Relaxed structures from a DFT study of these cases:
- N on Si's site with added H near the interface of pseudomorphic Si0.75Ge0.25 on Si(001)
- N on Si's site near the interface of pseudomorphic Si0.75Ge0.25 on Si(001)

They can include metastable forms and reference structures, such as a clean host or a free molecule. Learned potentials proposed many of the starting structures, and made any amorphous part.

A periodic cell (Ge30HNSi209, charge -2), relaxed in r2SCAN:
241
Lattice="12.174 0 0 0 12.174 0 0 0 32.9198" pbc="T T T"
Si 7.92 0.588 0.695
Si 11.568 1.841 0.698
Si 3.042 3.02 0.715
Si 6.685 4.275 0.695
Ge 10.348 5.463 0.721
Si 1.835 6.673 0.712
Si 5.477 7.913 0.709
Ge 9.126 9.124 0.719
Ge 0.633 10.298 0.697
Si 4.276 11.552 0.721
Ge 0.021 0.013 2.099
Si 3.668 1.202 2.09
Ge 7.317 2.431 2.095
Si 10.974 3.617 2.114
Si 2.415 4.837 2.069
Si 6.115 6.095 2.064
Si 9.759 7.296 2.128
Si 1.24 8.467 2.115
Si 4.872 9.723 2.095
Si 8.483 10.966 2.099
Ge 4.261 5.474 3.449
Si 1.877 0.588 3.48
Si 5.48 1.775 3.476
Si 9.173 3.009 3.494
Si 0.612 4.253 3.468
Si 7.924 6.689 3.451
Si 11.593 7.875 3.487
Si 3.056 9.112 3.473
Si 6.688 10.329 3.478
Ge 10.319 11.548 3.514
Si 7.317 8.491 4.814
Si 10.992 9.687 4.847
Si 2.487 10.946 4.835
Si 9.733 1.222 4.916
Ge 1.225 2.413 4.881
Ge 4.883 3.603 4.893
Ge 8.548 4.858 4.874
Si 0.018 6.053 4.867
Si 3.628 7.295 4.854
Si 6.103 12.152 4.858
Si 1.839 6.648 6.237
Ge 5.497 7.852 6.223
Ge 9.164 9.045 6.232
Ge 0.648 10.334 6.237
Si 4.279 11.581 6.223
Si 7.902 0.607 6.25
Si 11.556 1.801 6.288
Si 3.046 3.02 6.301
Si 6.723 4.224 6.283
Si 10.404 5.438 6.275
Si 3.676 1.195 7.638
Si 7.319 2.41 7.645
Si 2.451 4.848 7.645
Si 6.099 6.022 7.649
Si 1.229 8.458 7.601
Ge 4.896 9.746 7.625
Ge 8.555 10.934 7.643
Si 10.987 3.625 7.665
Si 9.76 7.215 7.662
Si 0.036 12.172 7.651
Si 1.858 0.605 9.018
Si 5.491 1.822 9.008
Si 9.153 2.999 9.013
Si 0.646 4.234 9.037
Si 4.283 5.406 9.018
Si 7.927 6.614 9.001
Ge 3.019 9.091 9.024
Si 6.723 10.301 9.034
Si 10.417 11.534 9.021
Ge 11.607 7.863 9.058
Si 9.774 1.165 10.357
Si 1.301 2.433 10.404
Si 4.884 3.61 10.421
Si 8.51 4.808 10.377
Ge 3.673 7.22 10.448
Ge 7.313 8.444 10.429
Si 10.979 9.73 10.428
Si 2.398 10.943 10.38
Ge 6.134 12.155 10.391
Si 0.104 6.026 10.466
Si 7.995 0.586 11.762
Ge 11.614 1.773 11.752
Si 3.08 3.031 11.837
Si 6.721 4.205 11.776
Ge 10.349 5.478 11.752
Si 9.157 9.13 11.791
Si 0.632 10.313 11.789
Ge 4.234 11.531 11.772
Si 1.907 6.574 11.922
Si 5.5 7.768 11.864
Si 7.33 2.364 13.101
Si 9.712 7.31 13.149
Si 1.266 8.488 13.143
Si 3.715 1.2 13.168
Ge 10.966 3.628 13.192
Ge 4.899 9.664 13.188
Si 8.544 10.945 13.155
Si 0.047 12.123 13.18
Si 6.061 5.93 13.25
Si 2.627 4.797 13.372
Si 1.883 0.589 14.507
Si 9.078 3.045 14.509
Si 0.662 4.246 14.519
Si 7.914 6.661 14.512
Ge 11.562 7.931 14.515
Si 10.367 11.555 14.517
Ge 5.495 1.962 14.553
Si 3.03 9.094 14.566
Si 6.738 10.344 14.555
Si 4.481 5.319 15.025
Si 6.096 0.025 15.832
Ge 9.743 1.233 15.906
Ge 1.348 2.46 15.921
Si 8.378 4.809 15.891
H 5.929 5.728 15.864
Ge 12.143 6.045 15.932
Si 7.292 8.491 15.89
Si 10.942 9.767 15.918
Si 2.449 10.955 15.899
Si 3.63 7.306 15.96
N 4.565 4.104 16.401
Si 6.244 4.461 17.021
Si 3.243 3.26 17.22
Si 4.282 11.625 17.231
Si 7.846 0.651 17.27
Si 11.613 1.869 17.284
Si 10.226 5.438 17.26
Si 1.803 6.733 17.321
Si 5.446 7.992 17.294
Si 9.1 9.144 17.257
Si 0.603 10.384 17.262
Si 3.689 1.324 18.549
Si 7.122 2.573 18.463
Si 12.168 0.032 18.63
Si 10.91 3.666 18.636
Si 6.028 6.152 18.639
Si 9.703 7.309 18.614
Si 1.187 8.567 18.644
Si 4.856 9.822 18.629
Si 8.488 10.992 18.611
Si 2.402 4.908 18.668
Si 1.845 0.685 19.929
Si 9.001 3.077 19.886
Si 5.473 1.852 19.978
Si 0.561 4.292 19.996
Si 4.228 5.533 20.019
Si 7.877 6.718 19.984
Si 11.527 7.938 19.982
Si 3.03 9.18 19.986
Si 6.681 10.387 19.999
Si 10.319 11.596 19.97
Si 9.669 1.269 21.29
Si 1.193 2.464 21.336
Si 4.846 3.678 21.342
Si 8.49 4.883 21.324
Si 7.28 8.549 21.347
Si 10.923 9.771 21.34
Si 2.426 11.023 21.321
Si 6.069 0.037 21.355
Si 12.145 6.121 21.354
Si 3.624 7.356 21.367
Si 7.895 0.635 22.708
Si 11.516 1.855 22.667
Si 3.02 3.072 22.703
Si 6.673 4.282 22.704
Si 10.315 5.496 22.698
Si 1.798 6.732 22.716
Si 5.459 7.945 22.719
Si 9.106 9.156 22.71
Si 0.591 10.39 22.682
Si 4.243 11.596 22.708
Si 12.137 0.033 24.047
Si 3.63 1.245 24.069
Si 7.288 2.459 24.071
Si 10.937 3.672 24.059
Si 2.415 4.897 24.068
Si 6.07 6.108 24.07
Si 9.716 7.322 24.066
Si 1.194 8.564 24.064
Si 4.85 9.77 24.075
Si 8.503 10.982 24.073
Si 1.797 0.631 25.419
Si 5.461 1.843 25.431
Si 9.117 3.059 25.431
Si 0.59 4.278 25.427
Si 4.245 5.495 25.431
Si 7.897 6.711 25.435
Si 11.546 7.935 25.427
Si 3.024 9.152 25.431
Si 6.679 10.369 25.437
Si 10.332 11.583 25.433
Si 6.071 0.018 26.799
Si 9.727 1.234 26.8
Si 1.202 2.453 26.794
Si 4.857 3.667 26.795
Si 8.509 4.881 26.797
Si 12.16 6.104 26.791
Si 3.637 7.321 26.791
Si 7.292 8.537 26.796
Si 10.941 9.755 26.796
Si 2.415 10.979 26.789
Si 7.9 0.618 28.161
Si 11.558 1.837 28.163
Si 3.035 3.052 28.158
Si 6.684 4.266 28.161
Si 10.338 5.484 28.158
Si 1.817 6.705 28.156
Si 5.467 7.919 28.154
Si 9.119 9.141 28.162
Si 0.599 10.356 28.157
Si 4.244 11.577 28.158
Si 12.172 0.007 29.523
Si 3.645 1.227 29.528
Si 7.294 2.439 29.529
Si 10.951 3.661 29.531
Si 2.43 4.878 29.521
Si 6.073 6.091 29.521
Si 9.729 7.307 29.52
Si 1.215 8.53 29.522
Si 4.863 9.743 29.515
Si 8.514 10.966 29.526
Si 1.825 0.607 30.892
Si 5.472 1.825 30.899
Si 9.123 3.039 30.891
Si 0.613 4.262 30.89
Si 4.254 5.478 30.894
Si 7.901 6.695 30.88
Si 11.561 7.906 30.876
Si 3.05 9.124 30.886
Si 6.687 10.349 30.885
Si 10.348 11.571 30.884
Si 8.496 4.863 32.24
Si 0.02 6.093 32.247
Si 7.278 8.512 32.242
Si 10.955 9.732 32.223
Si 2.474 10.956 32.244
Si 9.743 1.214 32.261
Si 1.22 2.433 32.257
Si 4.858 3.65 32.265
Si 3.652 7.301 32.267
Si 6.088 12.168 32.261

A periodic cell (Ge30HNSi209, charge -2), relaxed in r2SCAN:
241
Lattice="12.174 0 0 0 12.174 0 0 0 32.9198" pbc="T T T"
Si 7.923 0.594 0.693
Si 11.569 1.848 0.696
Si 3.045 3.024 0.713
Si 6.687 4.28 0.694
Ge 10.352 5.471 0.718
Si 1.837 6.678 0.71
Si 5.478 7.919 0.71
Ge 9.127 9.13 0.718
Ge 0.637 10.302 0.694
Si 4.28 11.557 0.718
Ge 0.025 0.018 2.091
Si 3.675 1.206 2.083
Ge 7.322 2.437 2.089
Si 10.981 3.627 2.107
Si 2.419 4.843 2.064
Si 6.119 6.101 2.061
Si 9.762 7.304 2.124
Si 1.244 8.472 2.112
Si 4.873 9.729 2.095
Si 8.486 10.972 2.095
Ge 4.265 5.481 3.444
Si 7.928 6.696 3.445
Si 1.884 0.594 3.467
Si 5.485 1.782 3.469
Si 9.18 3.021 3.479
Si 0.619 4.262 3.461
Si 11.598 7.884 3.481
Si 3.057 9.12 3.472
Si 6.691 10.337 3.474
Ge 10.324 11.558 3.505
Si 3.631 7.3 4.847
Si 7.322 8.499 4.808
Si 10.997 9.698 4.838
Si 2.487 10.956 4.828
Si 9.745 1.238 4.899
Ge 1.238 2.418 4.865
Ge 4.891 3.611 4.885
Ge 8.554 4.866 4.867
Si 0.023 6.062 4.859
Si 6.108 12.162 4.851
Si 7.917 0.627 6.227
Si 1.842 6.657 6.229
Ge 5.502 7.861 6.213
Ge 9.172 9.054 6.221
Ge 0.649 10.345 6.234
Si 4.28 11.593 6.212
Si 11.572 1.806 6.27
Si 3.054 3.027 6.291
Si 6.731 4.234 6.274
Si 10.41 5.447 6.265
Si 0.038 0.01 7.648
Si 3.681 1.204 7.632
Si 7.333 2.418 7.629
Si 11.01 3.628 7.636
Si 2.456 4.855 7.633
Si 6.108 6.032 7.637
Si 9.766 7.223 7.649
Si 1.231 8.466 7.59
Ge 4.901 9.757 7.608
Ge 8.575 10.961 7.609
Si 1.864 0.613 9.014
Si 5.503 1.83 8.992
Si 9.184 2.995 8.973
Si 0.655 4.24 9.027
Si 4.289 5.416 9
Si 7.935 6.627 8.987
Ge 3.022 9.105 9.01
Si 6.742 10.341 8.985
Si 10.418 11.545 9.019
Ge 11.612 7.871 9.052
Si 8.552 4.807 10.331
Si 9.773 1.178 10.356
Si 1.295 2.439 10.4
Si 4.885 3.62 10.399
Ge 3.672 7.227 10.425
Ge 7.346 8.498 10.373
Si 10.985 9.738 10.427
Si 2.4 10.948 10.375
Ge 6.138 12.165 10.377
Si 0.11 6.028 10.455
Si 6.774 4.162 11.702
Ge 10.357 5.481 11.748
Si 7.989 0.596 11.759
Ge 11.609 1.778 11.759
Si 3.093 3.008 11.821
Si 5.517 7.87 11.771
Si 9.162 9.142 11.788
Si 0.637 10.321 11.789
Ge 4.237 11.536 11.758
Si 1.908 6.599 11.907
Si 6.405 6.085 12.935
Si 7.295 2.356 13.116
Si 9.744 7.323 13.141
Si 1.279 8.499 13.146
Si 8.549 10.956 13.148
Si 3.717 1.189 13.17
Ge 10.937 3.628 13.202
Ge 4.904 9.682 13.191
Si 0.047 12.127 13.184
Si 2.53 4.764 13.326
H 5.384 5.445 14.203
Si 1.887 0.579 14.511
Si 9.034 3.052 14.518
Si 7.966 6.709 14.528
Ge 11.58 7.945 14.52
Si 6.743 10.362 14.547
Si 10.366 11.563 14.518
Ge 5.452 2.001 14.587
Si 0.62 4.235 14.551
Si 3.044 9.079 14.569
Si 4.116 5.175 15.131
Si 6.084 0.036 15.824
Ge 9.743 1.245 15.908
Ge 1.371 2.454 15.937
Si 8.269 4.814 15.893
Ge 12.099 6.044 15.947
Si 7.28 8.515 15.892
Si 10.939 9.774 15.922
Si 2.453 10.94 15.903
Si 3.587 7.287 15.998
N 4.577 4.181 16.54
Si 6.271 4.293 17.201
Si 4.287 11.607 17.233
Si 7.852 0.62 17.26
Si 11.616 1.871 17.294
Si 3.236 3.259 17.31
Si 10.154 5.439 17.268
Si 5.446 7.954 17.291
Si 9.097 9.143 17.261
Si 0.6 10.383 17.268
Si 1.754 6.725 17.355
Si 7.155 2.485 18.538
Si 12.162 0.029 18.638
Si 3.686 1.294 18.579
Si 10.893 3.67 18.632
Si 9.682 7.313 18.626
Si 4.847 9.795 18.632
Si 8.484 10.979 18.623
Si 2.372 4.918 18.715
Si 6.022 6.127 18.657
Si 1.165 8.573 18.669
Si 9.02 3.074 19.926
Si 1.83 0.678 19.951
Si 5.453 1.838 20.02
Si 0.53 4.291 20.019
Si 4.212 5.535 20.045
Si 7.867 6.72 19.999
Si 11.508 7.937 19.999
Si 3.019 9.174 19.998
Si 6.672 10.372 20.003
Si 10.316 11.59 19.98
Si 9.671 1.252 21.314
Si 1.18 2.462 21.349
Si 8.48 4.886 21.343
Si 2.417 11.014 21.333
Si 6.066 0.015 21.373
Si 4.836 3.68 21.363
Si 12.131 6.125 21.372
Si 3.616 7.359 21.387
Si 7.268 8.545 21.366
Si 10.911 9.768 21.356
Si 7.89 0.627 22.724
Si 11.513 1.847 22.687
Si 3.007 3.07 22.716
Si 6.666 4.28 22.721
Si 10.306 5.495 22.717
Si 1.789 6.73 22.729
Si 5.451 7.945 22.737
Si 9.096 9.153 22.727
Si 0.584 10.383 22.693
Si 4.234 11.589 22.721
Si 12.134 0.025 24.062
Si 3.624 1.243 24.079
Si 7.282 2.453 24.081
Si 10.93 3.668 24.072
Si 2.407 4.896 24.082
Si 6.062 6.108 24.084
Si 9.709 7.322 24.08
Si 1.188 8.561 24.079
Si 4.843 9.769 24.092
Si 8.496 10.977 24.089
Si 1.794 0.629 25.43
Si 5.455 1.842 25.441
Si 9.111 3.056 25.442
Si 0.584 4.276 25.439
Si 4.238 5.494 25.443
Si 7.891 6.71 25.446
Si 11.541 7.933 25.439
Si 3.018 9.152 25.446
Si 10.327 11.58 25.444
Si 6.672 10.369 25.451
Si 6.067 0.019 26.81
Si 9.724 1.232 26.808
Si 1.2 2.451 26.801
Si 4.853 3.666 26.802
Si 8.505 4.88 26.806
Si 12.156 6.104 26.799
Si 3.633 7.321 26.8
Si 7.288 8.537 26.806
Si 10.939 9.754 26.806
Si 2.412 10.979 26.799
Si 7.898 0.619 28.169
Si 11.555 1.838 28.169
Si 3.033 3.052 28.163
Si 6.681 4.266 28.167
Si 10.335 5.484 28.165
Si 1.814 6.705 28.162
Si 5.465 7.919 28.162
Si 9.117 9.142 28.169
Si 0.597 10.358 28.164
Si 4.242 11.578 28.166
Si 12.172 0.009 29.528
Si 3.644 1.23 29.534
Si 7.293 2.44 29.533
Si 10.95 3.661 29.535
Si 2.429 4.88 29.525
Si 6.072 6.091 29.526
Si 9.727 7.308 29.524
Si 1.214 8.532 29.527
Si 4.863 9.745 29.52
Si 8.514 10.967 29.53
Si 1.825 0.611 30.896
Si 5.472 1.828 30.902
Si 9.123 3.043 30.892
Si 0.613 4.265 30.892
Si 4.253 5.48 30.897
Si 7.9 6.697 30.884
Si 11.561 7.91 30.877
Si 3.05 9.127 30.889
Si 6.687 10.351 30.886
Si 10.348 11.575 30.887
Si 8.498 4.868 32.242
Si 0.022 6.098 32.245
Si 7.278 8.516 32.243
Si 10.956 9.736 32.223
Si 2.477 10.96 32.242
Si 9.744 1.219 32.261
Si 1.222 2.438 32.257
Si 4.859 3.653 32.265
Si 3.653 7.304 32.266
Si 6.09 12.171 32.26

A periodic cell (Ge30HNSi209, charge -1, net moment 1 μB), relaxed in r2SCAN:
241
Lattice="12.174 0 0 0 12.174 0 0 0 32.9198" pbc="T T T"
Si 7.92 0.597 0.692
Si 11.568 1.85 0.694
Si 3.043 3.028 0.712
Si 6.686 4.283 0.693
Ge 10.35 5.475 0.715
Si 1.836 6.681 0.709
Si 5.477 7.921 0.708
Ge 9.126 9.133 0.717
Ge 0.634 10.306 0.693
Si 4.277 11.559 0.718
Ge 0.024 0.022 2.091
Si 3.673 1.21 2.082
Ge 7.321 2.441 2.089
Si 10.98 3.632 2.104
Si 2.419 4.847 2.063
Si 6.118 6.104 2.061
Si 9.762 7.307 2.123
Si 1.243 8.477 2.109
Si 4.873 9.732 2.092
Si 8.485 10.976 2.093
Ge 4.264 5.484 3.444
Si 7.928 6.701 3.445
Si 1.881 0.597 3.467
Si 5.484 1.787 3.468
Si 9.181 3.028 3.479
Si 0.618 4.265 3.46
Si 11.598 7.888 3.478
Si 3.057 9.123 3.469
Si 6.69 10.341 3.472
Ge 10.322 11.562 3.503
Si 3.632 7.306 4.846
Si 7.323 8.505 4.806
Si 10.997 9.702 4.835
Si 2.488 10.96 4.827
Si 6.107 12.166 4.848
Si 9.746 1.244 4.894
Ge 1.237 2.423 4.865
Ge 4.89 3.615 4.885
Ge 8.556 4.872 4.865
Si 0.025 6.067 4.856
Si 7.915 0.636 6.22
Si 1.844 6.662 6.229
Ge 5.502 7.867 6.211
Ge 9.173 9.061 6.218
Ge 0.648 10.349 6.23
Si 4.279 11.597 6.211
Si 11.571 1.81 6.269
Si 3.053 3.032 6.29
Si 6.731 4.238 6.271
Si 10.413 5.452 6.261
Si 0.04 0.014 7.646
Si 3.68 1.209 7.631
Si 7.331 2.424 7.629
Si 11.01 3.634 7.637
Si 2.457 4.86 7.633
Si 6.109 6.039 7.634
Si 9.771 7.23 7.646
Si 1.231 8.473 7.589
Ge 4.902 9.764 7.606
Ge 8.579 10.974 7.602
Si 1.863 0.617 9.014
Si 5.499 1.836 8.993
Si 9.182 3 8.975
Si 0.655 4.244 9.027
Si 4.291 5.422 8.998
Si 7.939 6.632 8.982
Ge 3.022 9.111 9.006
Si 6.747 10.357 8.973
Si 10.421 11.548 9.018
Ge 11.614 7.876 9.052
Si 8.551 4.811 10.329
Si 9.775 1.181 10.354
Si 1.295 2.443 10.401
Si 4.886 3.627 10.398
Ge 3.675 7.236 10.42
Ge 7.352 8.515 10.35
Si 10.988 9.741 10.426
Si 2.402 10.954 10.375
Ge 6.14 12.17 10.374
Si 0.112 6.033 10.456
Si 6.769 4.179 11.702
Ge 10.358 5.484 11.747
Si 5.526 7.889 11.748
Si 7.99 0.601 11.756
Ge 11.61 1.78 11.76
Si 3.094 3.012 11.821
Si 9.161 9.143 11.783
Si 0.641 10.323 11.789
Ge 4.24 11.542 11.76
Si 1.915 6.599 11.909
Si 6.375 6.112 12.921
Si 7.299 2.367 13.108
Si 9.741 7.324 13.143
Si 1.28 8.498 13.145
Si 8.549 10.959 13.147
Si 3.723 1.196 13.171
Ge 10.942 3.633 13.202
Ge 4.906 9.683 13.185
Si 0.051 12.13 13.185
Si 2.553 4.768 13.327
H 5.449 5.324 14.315
Si 1.894 0.578 14.513
Si 9.038 3.052 14.517
Si 0.63 4.234 14.547
Si 7.947 6.705 14.518
Ge 11.579 7.944 14.517
Si 6.741 10.364 14.546
Si 10.367 11.563 14.517
Ge 5.463 2.005 14.584
Si 3.052 9.063 14.568
Si 4.161 5.128 15.138
Si 6.082 0.037 15.825
Ge 9.742 1.243 15.906
Ge 1.369 2.452 15.942
Si 8.259 4.811 15.888
Ge 12.1 6.042 15.943
Si 7.28 8.514 15.889
Si 10.939 9.772 15.92
Si 2.455 10.932 15.9
Si 3.604 7.259 15.986
N 4.566 4.15 16.58
Si 6.267 4.275 17.217
Si 4.285 11.601 17.234
Si 7.852 0.614 17.26
Si 11.613 1.868 17.294
Si 3.223 3.244 17.339
Si 10.152 5.435 17.261
Si 5.447 7.944 17.288
Si 9.097 9.139 17.26
Si 0.601 10.379 17.266
Si 1.761 6.719 17.35
Si 7.159 2.473 18.548
Si 12.161 0.025 18.636
Si 3.682 1.277 18.59
Si 10.889 3.668 18.631
Si 9.684 7.307 18.625
Si 4.849 9.787 18.628
Si 8.485 10.975 18.623
Si 2.362 4.915 18.726
Si 6.021 6.119 18.659
Si 1.169 8.566 18.661
Si 9.022 3.069 19.93
Si 1.825 0.669 19.955
Si 5.451 1.829 20.023
Si 0.52 4.291 20.026
Si 4.21 5.532 20.045
Si 7.867 6.714 20
Si 11.511 7.931 19.995
Si 3.02 9.169 19.995
Si 6.671 10.367 20.002
Si 10.315 11.585 19.98
Si 9.671 1.248 21.316
Si 8.48 4.882 21.345
Si 2.416 11.008 21.337
Si 6.065 0.009 21.375
Si 1.176 2.459 21.35
Si 4.834 3.676 21.364
Si 12.124 6.123 21.378
Si 3.613 7.356 21.389
Si 7.268 8.541 21.364
Si 10.912 9.763 21.353
Si 7.889 0.623 22.724
Si 11.511 1.845 22.69
Si 3.005 3.067 22.717
Si 6.664 4.277 22.721
Si 10.301 5.494 22.722
Si 1.786 6.728 22.731
Si 5.45 7.942 22.737
Si 9.096 9.149 22.724
Si 0.582 10.378 22.695
Si 4.232 11.586 22.724
Si 12.133 0.022 24.063
Si 3.622 1.241 24.078
Si 7.281 2.451 24.082
Si 10.928 3.666 24.073
Si 2.406 4.893 24.081
Si 6.062 6.105 24.084
Si 9.705 7.321 24.084
Si 1.185 8.558 24.08
Si 4.843 9.766 24.093
Si 8.497 10.974 24.089
Si 1.792 0.627 25.43
Si 5.454 1.841 25.44
Si 9.109 3.055 25.442
Si 0.583 4.275 25.439
Si 4.237 5.493 25.442
Si 7.888 6.71 25.449
Si 11.538 7.932 25.44
Si 3.016 9.15 25.445
Si 10.327 11.578 25.445
Si 6.672 10.367 25.45
Si 6.066 0.018 26.808
Si 9.723 1.231 26.808
Si 1.198 2.451 26.802
Si 4.852 3.666 26.802
Si 8.504 4.88 26.806
Si 12.155 6.103 26.801
Si 3.632 7.32 26.801
Si 7.286 8.537 26.807
Si 10.937 9.753 26.808
Si 2.411 10.978 26.799
Si 7.896 0.619 28.168
Si 11.553 1.838 28.169
Si 3.031 3.053 28.164
Si 6.679 4.266 28.167
Si 10.332 5.485 28.165
Si 1.812 6.706 28.163
Si 5.462 7.92 28.162
Si 9.115 9.142 28.169
Si 0.596 10.358 28.165
Si 4.241 11.578 28.166
Si 12.17 0.01 29.528
Si 3.643 1.23 29.532
Si 7.291 2.441 29.533
Si 10.949 3.663 29.535
Si 2.428 4.88 29.524
Si 6.071 6.093 29.525
Si 9.726 7.309 29.524
Si 1.213 8.533 29.526
Si 4.861 9.746 29.52
Si 8.512 10.969 29.531
Si 1.824 0.612 30.894
Si 5.47 1.83 30.901
Si 9.121 3.044 30.893
Si 0.612 4.267 30.89
Si 4.252 5.482 30.896
Si 7.898 6.699 30.883
Si 11.56 7.912 30.877
Si 3.049 9.128 30.889
Si 6.685 10.353 30.887
Si 10.346 11.576 30.886
Si 8.497 4.87 32.24
Si 0.021 6.101 32.245
Si 7.278 8.518 32.243
Si 10.954 9.738 32.223
Si 2.475 10.962 32.243
Si 6.089 0 32.26
Si 9.743 1.221 32.261
Si 1.221 2.44 32.255
Si 4.859 3.656 32.265
Si 3.653 7.306 32.266
